DFT results

Q: What does PBEsol on HSE06 geometries give for an indium-for-tin substitution paired with an indium-for-tin substitution in cassiterite (SnO$_2$) (charge -1, spin 1/2, about Cs symmetry, nucleus: Sn with 6 O at 2.03 to 2.09 Å, 3.71 Å from the atom with the most spin) (remark: the isotropic part lacks core polarization)?
A: The isotropic component of the tin-119 hyperfine tensor is 29.7 MHz and the ¹¹⁹Sn dipolar hyperfine coupling T (A∥ = a$_{iso}$ + 2T) is -0.25 MHz.